First-principles data

crystal; case; method; remark; Et − Ev (+2/+1), 4H-SiC [eV]; thermodynamic charge-transition level ε(+2/+1) below the conduction-band minimum of 4H-SiC [eV]; E(+2/+1) − EV, with EV of amorphous SiO2 [eV]; trap level (+2/+1) below EC of a-SiO2 [eV]; Et − Ev (+1/0), 4H-SiC [eV]; thermodynamic charge-transition level ε(+1/0) below the conduction-band minimum of 4H-SiC [eV]
an O vacancy near the interface of SiO2 on 4H-SiC(11-20); 1.7 Å into the amorphous SiO2 from interface 2, at a site bonded to 2 Si; hybrid DFT (HSE06); "one site in one model; a metastable level; the defect moves or rebonds away from this site; this method missed its lab check"; 1.14; 1.99; 3.29; 4.19; 1.04; 2.09